Calculated properties

Task: estimate the MACE-MPA-0 (machine-learned potential) result for Sc₂MoZn (P4/mmm, #123) (remark: without LO-TO splitting).
Answer: highest Γ-point phonon frequency 210 cm^-1

Q: What does r²SCAN+D3(BJ) give for Se2S (C2) (remark: doubtful: it relaxed to a cell whose proportions differ from the given one's by over 8%; without LO-TO splitting)?
A: The highest Γ-point phonon frequency is 335 cm^-1.

Task: estimate the DFT (LDA) result for body-centered cubic SF₆ (remark: without LO-TO splitting).
Answer: highest Γ-point phonon frequency 879 cm^-1

Task: estimate the PET-OMat-S (machine-learned potential) result for Li₃Ga (Fm-3m, #225) (-3.6% biaxial strain in the (110) plane) (remark: without LO-TO splitting).
Answer: highest Γ-point phonon frequency 429 cm^-1

Task: estimate the DFT (r2SCAN) result for Ag₂HgSiSe₄ (Pmn2₁, #31) (remark: without LO-TO splitting).
Answer: highest Γ-point phonon frequency 417 cm^-1

Q: What does DFT-PBEsol give for AgAl2O3Br (Cm) (remark: without LO-TO splitting)?
A: The highest Γ-point phonon frequency is 859 cm^-1.

Task: estimate the DFT-PBEsol result for Ru3Al2Sn (P-3m1) (on the lattice of Fe3Al2Sn) (remark: without LO-TO splitting).
Answer: highest Γ-point phonon frequency 382 cm^-1

Task: estimate the DFT-PBEsol result for Ti2Pt2NiCuAl2 (P-4m2) (-3% uniaxial strain along [001], other dimensions held) (remark: without LO-TO splitting).
Answer: highest Γ-point phonon frequency 363 cm^-1

Q: What does DFT-PBEsol give for RuCuAl₄ (P3m1, #156) (remark: without LO-TO splitting)?
A: The highest Γ-point phonon frequency is 341 cm^-1.

Task: estimate the SevenNet-l3i5 (machine-learned potential) result for BiAlPAs (R3m, #160) (remark: without LO-TO splitting).
Answer: highest Γ-point phonon frequency 385 cm^-1

Q: What does DFT-PBEsol give for RuAl₂ (I4/mmm, #139) (+2.25% uniaxial strain along [001], other dimensions held) (remark: without LO-TO splitting)?
A: The highest Γ-point phonon frequency is 431 cm^-1.

Q: What does DFT-PBEsol give for Cs2Al2As2S (C2/m) (at 4 GPa) (remark: without LO-TO splitting)?
A: The highest Γ-point phonon frequency is 460 cm^-1.